DFT results

Calculations on a neutral Ge atom on C's site in bare diamond(001) surface, 2×1 reconstructed (surface supercell of 1.01 nm²) with rev-vdW-DF2//r2SCAN+rVV10 (remark: r2SCAN+rVV10 missed its lab check; includes a rearrangement of the surface; its electronic state is in doubt) yield a layer-9-to-top-layer segregation energy, negative values favour segregation of -5.87 eV and a segregation energy from layer 9 to layer 3 (beneath a dimer row), negative if favorable of -1.02 eV.